DFT results

theta-Al2O3 (C2/m), Li migration by the interstitial mechanism, path: the lowest for long-range travel along one line, charge +1 by DFT (r2SCAN) (remark: not checked against measurements) → energy barrier to migration with the cell volume changed hydrostatically by -1.5% 0.401 eV, energy barrier to migration with the cell volume changed hydrostatically by +1.5% 0.371 eV, activation energy for migration under -2% biaxial strain in the (001) plane 0.448 eV, activation energy for migration under +2% biaxial strain in the (001) plane 0.321 eV, migration energy at -1% strain under uniaxial stress along [100] 0.408 eV, migration energy at +1% strain under uniaxial stress along [100] 0.366 eV
H2S on am-SiO2 with a surface Si-CH3 concentration of 4.1×10¹⁴ cm⁻², associative (non-dissociative) adsorption at 0.69 nm⁻² by CCSD(T)-corrected RPA+rSE//r²SCAN+rVV10 (remark: not checked against measurements; one small patch, and a learned potential made the glass) → adsorption energy E_ads (negative = exothermic) -0.34 eV